Crystal, Space group, Case, Theory, Remark, Net spin moment of the cell [μB], Largest spin moment on one atom [μB]
AgCd2GaSe4, I-42m, "As substituting for Se, 1 in 16", PBEsol, doubtful, 0.353, 0.070